Simulation summary

Q: What does r2SCAN give for VPd3Au2 intermetallic in Cmmm, orthorhombic?
A: The log moment slope with log volume is 1.19 and the hydrostatic bulk modulus is 168 GPa.

Task: estimate the r2SCAN result for barium iron nitride (BaFeN3) in Pmc21, orthorhombic.
Answer: log moment slope with log volume 0.96 and hydrostatic bulk modulus 42.3 GPa

Q: What does r2SCAN give for calcium lanthanum iridium oxide (Ca3La2Ir3O14) in C2/m, monoclinic?
A: The log moment slope with log volume is 0.25 and the hydrostatic bulk modulus is 150 GPa.

Q: What does r2SCAN give for calcium zinc ruthenium oxide (Ca2ZnRuO6) in C2/m, monoclinic?
A: The log moment slope with log volume is 0.05 and the hydrostatic bulk modulus is 150 GPa.